{"compound": "Tl-doped Si3Ge (P-4m2, 1.5×10²¹ cm⁻³, 4.17% of Si sites substituted)", "system": "ordered alloy, periodic array of neutral dopants, site beside 2 Si and 2 Ge, at the undoped r2SCAN lattice, a competing form, moved to the site beside 4 Si, site symmetry -42m", "method": "DFT (r2SCAN)", "remark": "not checked against measurements", "energy relative to the preferred form with site symmetry mm2 [eV]": 0.14, "mean nearest-neighbor distance of Tl [Å]": 2.533, "displacement of Tl from the lattice site [Å]": 0.00}